rev-vdW-DF2 gives adsorbed Ni(CO)₂ on Ni(111) a total net Bader charge summed over the adsorbate atoms of -0.69 e, a work function change upon adsorption at one adsorbate per 0.85 nm² of 0.39 eV and a maximum harmonic vibrational wavenumber of the adsorbate of 1514 cm^-1.
r2SCAN+rVV10 predicts that NbCl5 adsorbed on bare RuAl(110) (coverage 1.00 per nm², intact) (remark: at best metastable, as a reacted form is lower in r2SCAN+rVV10) has a q_ads (Bader, net) of -0.86 e and an adsorption-induced work function change of 0.89 eV.
rev-vdW-DF2 gives chain-C6 adsorbed on Ru(0001) (chain-C6: a chain of bare carbon atoms) a total net Bader charge summed over the adsorbate atoms of -1.47 e, a work function change upon adsorption at one adsorbate per 1.02 nm² of -0.19 eV and a maximum harmonic vibrational wavenumber of the adsorbate of 1849 cm^-1.
r2SCAN+rVV10 gives WF₆ adsorbed on the bare (110) facet of Mo (non-dissociative adsorption, θ = 0.89 nm⁻²) (remark: partly dissociated, with a bond stretched by over 18%; at best metastable, as a reacted form is lower in r2SCAN+rVV10) a q_ads (Bader, net) of -1.96 e and an adsorption-induced work function change of 0.73 eV.
r2SCAN+rVV10 predicts that TaF5 adsorbed on Si(100)-(2×1), with one H on each dimer atom (coverage 0.85 per nm², intact) has a q_ads (Bader, net) of -0.15 e and an E_vac(after adsorption) − E_vac(before adsorption) of 0.37 eV.
r2SCAN+rVV10 predicts that Hf(OEt)4 adsorbed on amorphous SiO2 with 4.1 OH per nm² (non-dissociative adsorption, θ = 0.34 nm⁻²) (remark: one small patch, and a learned potential made the glass; the surface is metastable, as it has a lower form; at best metastable, as a reacted form is lower in r2SCAN+rVV10) has a q_ads (Bader, net) of 0.09 e and an E_vac(after adsorption) − E_vac(before adsorption) of -0.21 eV.
rev-vdW-DF2 predicts that adsorbed CH₃C(N)NCH₂O on Cu(111) has a total net Bader charge summed over the adsorbate atoms of -1.39 e, a work function change upon adsorption at one adsorbate per 0.9 nm² of -0.71 eV and a maximum harmonic vibrational wavenumber of the adsorbate of 3059 cm^-1.
rev-vdW-DF2 gives adsorbed CCHCHCCCHO on Rh(211) a total net Bader charge summed over the adsorbate atoms of -0.88 e, a work function change upon adsorption at one adsorbate per 1.07 nm² of -0.59 eV and a maximum harmonic vibrational wavenumber of the adsorbate of 3047 cm^-1.
r2SCAN+rVV10 predicts that NO adsorbed on Ir(111), with a quarter layer of O in fcc hollows (2×2) (coverage 0.98 per nm², intact) has a q_ads (Bader, net) of -0.16 e, an adsorption-induced work function change of -0.26 eV and an adsorbate spin magnetic moment from Hirshfeld partitioning (absolute value) of 0.00 μ_B.
r2SCAN+rVV10 predicts that NiCp2 adsorbed on hydroxylated monoclinic HfO2(-111), with 2.3 terminal OH and 2.3 bridging OH per nm² (non-dissociative adsorption, θ = 0.76 nm⁻²) has a q_ads (Bader, net) of 0.07 e, an E_vac(after adsorption) − E_vac(before adsorption) of -0.47 eV and an adsorbate spin magnetic moment from Hirshfeld partitioning (absolute value) of 1.95 μ_B.
rev-vdW-DF2 gives adsorbed CNH on Hf/N-terminated HfN(100) (remark: the program warned about an electronic state) a total net Bader charge summed over the adsorbate atoms of -0.94 e, a work function change upon adsorption at one adsorbate per 1.03 nm² of 0.03 eV and a maximum harmonic vibrational wavenumber of the adsorbate of 3255 cm^-1.
rev-vdW-DF2 gives SiCl₂N(CH₃)₂(ads) on PtSi(011) (b < a < c setting) with outermost Si layer a total net Bader charge summed over the adsorbate atoms of -0.42 e, a work function change upon adsorption at one adsorbate per 1.58 nm² of -0.52 eV and a maximum harmonic vibrational wavenumber of the adsorbate of 3053 cm^-1.
r2SCAN+rVV10 predicts that GaEt3 adsorbed on bare monoclinic ZrO2(-111) (non-dissociative adsorption, θ = 0.75 nm⁻²) has a q_ads (Bader, net) of -0.04 e and an E_vac(after adsorption) − E_vac(before adsorption) of 0.01 eV.
rev-vdW-DF2 predicts that CCCCC on CsCl-type RuSi(110) terminated by both Ru and Si has a total net Bader charge summed over the adsorbate atoms of -2.02 e, a work function change upon adsorption at one adsorbate per 0.97 nm² of 0.20 eV and a maximum harmonic vibrational wavenumber of the adsorbate of 1741 cm^-1.
r2SCAN+rVV10 predicts that adsorbed NH₃ on rutile TiO₂(110) after chlorination to 2.6 terminal plus 2.6 bridging Cl per nm² (non-dissociative adsorption, θ = 0.87 nm⁻²) has a q_ads (Bader, net) of 0.12 e and an E_vac(after adsorption) − E_vac(before adsorption) of -0.40 eV.
r2SCAN+rVV10 predicts that H2 adsorbed on bare MgO(100) (coverage 0.71 per nm², intact) has a q_ads (Bader, net) of -0.01 e and an E_vac(after adsorption) − E_vac(before adsorption) of -0.05 eV.
r2SCAN+rVV10 gives MoF6 adsorbed on a free monolayer of WSe2 (coverage 0.66 per nm², intact) (remark: the gap nearly closes, so it's sensitive to the cell and method) a q_ads (Bader, net) of -0.23 e and an E_vac(after adsorption) − E_vac(before adsorption) of 0.48 eV.
r2SCAN+rVV10 gives COS adsorbed on the clean NiSi(010) surface, indexed in the Pnma setting with b shortest (non-dissociative adsorption, θ = 0.89 nm⁻²) (remark: the thin slab distorts; the surface is metastable, as it has a lower form) a q_ads (Bader, net) of -1.73 e and an adsorption-induced work function change of 0.05 eV.
rev-vdW-DF2 predicts that adsorbed CH₂N on Si-terminated tetragonal WSi₂(112) has a total net Bader charge summed over the adsorbate atoms of -1.97 e, a work function change upon adsorption at one adsorbate per 1.24 nm² of -0.26 eV and a maximum harmonic vibrational wavenumber of the adsorbate of 2980 cm^-1.
r2SCAN+rVV10 gives CO(ads) on surface-fluorinated α-phase Al₂O₃(0001) with 15.3 bridging F per 100 Å² (non-dissociative adsorption, θ = 0.73 nm⁻²) a q_ads (Bader, net) of 0.01 e and an E_vac(after adsorption) − E_vac(before adsorption) of 0.00 eV.
rev-vdW-DF2 predicts that SiH2N(C(CH3)(NCH3))(CH3) adsorbed on Sc/Si-terminated ScSi(010) (axes c < a < b) (remark: the program warned about an electronic state) has a total net Bader charge summed over the adsorbate atoms of -0.99 e, a work function change upon adsorption at one adsorbate per 1.16 nm² of -0.32 eV and a maximum harmonic vibrational wavenumber of the adsorbate of 3068 cm^-1.
rev-vdW-DF2 predicts that Ta((CH3)3CN)(CH3NCH2)(N(CH3)2)2 adsorbed on N-terminated ε-TaN(10-11) has a total net Bader charge summed over the adsorbate atoms of -0.44 e, a work function change upon adsorption at one adsorbate per 1.96 nm² of -0.92 eV and a maximum harmonic vibrational wavenumber of the adsorbate of 3037 cm^-1.
rev-vdW-DF2 predicts that CHCHCH(ads) on IrSi(011) (b < a < c setting) with outermost Si layer has a total net Bader charge summed over the adsorbate atoms of -1.41 e, a work function change upon adsorption at one adsorbate per 1.57 nm² of -0.17 eV and a maximum harmonic vibrational wavenumber of the adsorbate of 3072 cm^-1.
r2SCAN+rVV10 gives W(NtBu)2(NMe2)2 adsorbed on a free monolayer of h-BN (coverage 0.74 per nm², intact) a q_ads (Bader, net) of 0.00 e and an E_vac(after adsorption) − E_vac(before adsorption) of -0.09 eV.
rev-vdW-DF2 predicts that surface-bound CH₃O on (101̄1)-oriented hexagonal MoSi₂ with silicon termination has a total net Bader charge summed over the adsorbate atoms of -0.79 e, a work function change upon adsorption at one adsorbate per 1.07 nm² of -0.57 eV and a maximum harmonic vibrational wavenumber of the adsorbate of 3016 cm^-1.
r2SCAN+rVV10 gives AlCl₃ adsorbed on germanium (100)-(2×1) terminated with one H per dimer atom (non-dissociative adsorption, θ = 0.78 nm⁻²) a q_ads (Bader, net) of -0.04 e and an E_vac(after adsorption) − E_vac(before adsorption) of 0.67 eV.
rev-vdW-DF2 predicts that Mo(cyclo[CCHCHCHCHCH]) adsorbed on Mo/N-terminated β-Mo2N(001) has a total net Bader charge summed over the adsorbate atoms of -0.24 e, a work function change upon adsorption at one adsorbate per 1.08 nm² of -0.30 eV and a maximum harmonic vibrational wavenumber of the adsorbate of 3113 cm^-1.
r2SCAN+rVV10 predicts that C₂H₄ adsorbed on the bare (110) facet of W (non-dissociative adsorption, θ = 0.88 nm⁻²) has a q_ads (Bader, net) of -0.88 e and an adsorption-induced work function change of -0.49 eV.
r2SCAN+rVV10 gives acetic acid adsorbed on TiN(111), with a full layer of O in the places of the next N (coverage 1.08 per nm², intact) (remark: an idealized termination; at best metastable, as a reacted form is lower in r2SCAN+rVV10; a bond of the surface opens) a q_ads (Bader, net) of 0.09 e and an adsorption-induced work function change of -2.38 eV.
rev-vdW-DF2 predicts that SiHCl adsorbed on Ni-terminated δ-Ni2Si(100) (axes b < a < c) has a total net Bader charge summed over the adsorbate atoms of 0.16 e, a work function change upon adsorption at one adsorbate per 1.05 nm² of 0.23 eV and a maximum harmonic vibrational wavenumber of the adsorbate of 1513 cm^-1.
rev-vdW-DF2 gives adsorbed CH₃CCHC(CH₂)O on Co/Si-terminated CoSi(100) a total net Bader charge summed over the adsorbate atoms of -1.62 e, a work function change upon adsorption at one adsorbate per 1.17 nm² of -0.34 eV and a maximum harmonic vibrational wavenumber of the adsorbate of 3062 cm^-1.
rev-vdW-DF2 predicts that PH adsorbed on the (111) facet of CoSi₂ with Si as the terminating layer has a total net Bader charge summed over the adsorbate atoms of -0.54 e, a work function change upon adsorption at one adsorbate per 1.12 nm² of -0.15 eV and a maximum harmonic vibrational wavenumber of the adsorbate of 2226 cm^-1.